Compound, System, Functional, Remark, Result
clean Ru(0001), "reaction [C4H7O]* + HfCp(NMe2)3 → NMe2* + [C4H7O]Hf(C5H5)(NMe2)2* (HfCp(NMe2)3 = (cyclopentadienyl)tris(dimethylamido)hafnium) at a full inhibitor layer of butanal (bound by butanal → C4H7O* + ½ H2; 3.8 per nm²), 1.57 nm² periodic slab, gas held at 10 Pa", transition-state theory on optB88-vdW//r2SCAN+rVV10, "not checked against measurements; a product has no bond to the surface, and might desorb; an unconfirmed saddle; with estimated vibrations", "log10 of the site-normalized net reaction rate in s⁻¹ at 150 °C, with competing channels neglected -28.0; log10 of the site-normalized net reaction rate in s⁻¹ at 250 °C, with competing channels neglected -24.0; log10 of the site-normalized net reaction rate in s⁻¹ at 350 °C, with competing channels neglected -21.2"
amorphous SiO2 film surface with an areal OH density of 4.1/nm², "(cyclopentadienyl)tris(dimethylamido)hafnium adsorbed on a full inhibitor layer of HCOOH (bound by HCOOH + OH* → CHO2* + H2O; 4.1 per nm²), 1.45 nm² supercell", transition-state theory on optB88-vdW//r2SCAN+rVV10, not checked against measurements; one patch of a glass that a learned potential made; the slab has a lower form; with estimated vibrations, log10(k_des/s⁻¹) for molecular desorption at 150 °C 9.8; log10(k_des/s⁻¹) for molecular desorption at 250 °C 11.6; log10(k_des/s⁻¹) for molecular desorption at 350 °C 12.8